Computed values

At the r²SCAN level, Al6AsS4 (Cmcm) shows a formation energy of -0.47 eV per atom.